Simulation summary

Calculations on gaseous GaH(OtBu) (name: (tert-butoxo)hydridogallium) with ωB97M-V//ωB97X-D3(BJ) yield a gallium 4p content of the orbital containing the added electron in the relaxed negative ion of 43 %, a gallium 4s content of the orbital containing the added electron in the relaxed negative ion of 28 %, a hydrogen 1s content of the orbital containing the added electron in the relaxed negative ion of 22 % and an RMS radius of the excess-electron orbital in the relaxed anion of 2.0 Å.
Calculations on gaseous GaEt3 (name: triethylgallium (TEGa)) with ωB97M-V//ωB97X-D3(BJ) (remark: the ion is at best metastable) yield a gallium 4p content of the orbital containing the added electron in the relaxed negative ion of 55 %, a gallium 4s content of the orbital containing the added electron in the relaxed negative ion of 13 %, a hydrogen 1s content of the orbital containing the added electron in the relaxed negative ion of 8 %, a carbon 2p content of the orbital containing the added electron in the relaxed negative ion of 8 %, a proportion of the additional electron's orbital in the relaxed negative ion not described by the free atoms' occupied shells of 11 % and an RMS radius of the excess-electron orbital in the relaxed anion of 2.3 Å.
Calculations on gaseous GaMe2(NHMe) (name: dimethyl(methylamido)gallium) with ωB97M-V//ωB97X-D3(BJ) (remark: the ion is at best metastable) yield a gallium 4p content of the orbital containing the added electron in the relaxed negative ion of 44 %, a gallium 4s content of the orbital containing the added electron in the relaxed negative ion of 15 %, a nitrogen 2p content of the orbital containing the added electron in the relaxed negative ion of 8 %, a hydrogen 1s content of the orbital containing the added electron in the relaxed negative ion of 7 %, a carbon 2p content of the orbital containing the added electron in the relaxed negative ion of 6 % and a proportion of the additional electron's orbital in the relaxed negative ion not described by the free atoms' occupied shells of 17 %.
Calculations on gaseous GaHCl (name: chlorohydridogallium) with ωB97M-V//ωB97X-D3(BJ) yield a gallium 4p content of the orbital containing the added electron in the relaxed negative ion of 37 %, a gallium 4s content of the orbital containing the added electron in the relaxed negative ion of 28 %, a hydrogen 1s content of the orbital containing the added electron in the relaxed negative ion of 21 %, a chlorine 3p content of the orbital containing the added electron in the relaxed negative ion of 10 % and an RMS radius of the excess-electron orbital in the relaxed anion of 2.0 Å.
Calculations on gaseous GaH2(OMe) (name: dihydrido(methoxo)gallium) with ωB97M-V//ωB97X-D3(BJ) yield a gallium 4p content of the orbital containing the added electron in the relaxed negative ion of 64 %, a gallium 4s content of the orbital containing the added electron in the relaxed negative ion of 15 %, a hydrogen 1s content of the orbital containing the added electron in the relaxed negative ion of 10 %, an oxygen 2p content of the orbital containing the added electron in the relaxed negative ion of 7 %, a proportion of the additional electron's orbital in the relaxed negative ion not described by the free atoms' occupied shells of 5 % and an RMS radius of the excess-electron orbital in the relaxed anion of 2.1 Å.
With ωB97M-V//ωB97X-D3(BJ), we obtain for gaseous GaMeCl2 (name: dichloro(methyl)gallium) a gallium 4p content of the orbital containing the added electron in the relaxed negative ion of 31 %, a gallium 4s content of the orbital containing the added electron in the relaxed negative ion of 29 %, a chlorine 3p content of the orbital containing the added electron in the relaxed negative ion of 17 %, a carbon 2p content of the orbital containing the added electron in the relaxed negative ion of 9 %, a proportion of the additional electron's orbital in the relaxed negative ion not described by the free atoms' occupied shells of 9 % and an RMS radius of the excess-electron orbital in the relaxed anion of 2.1 Å.
Calculations on gaseous GaCl(NMe3) (name: chloro(trimethylamine)gallium) with ωB97M-V//ωB97X-D3(BJ) (remark: more diffuse functions might bind the anion more; the ion is at best metastable) yield a gallium 4p content of the orbital containing the added electron in the relaxed negative ion of 92 %, a proportion of the additional electron's orbital in the relaxed negative ion not described by the free atoms' occupied shells of 4 % and an RMS radius of the excess-electron orbital in the relaxed anion of 2.8 Å.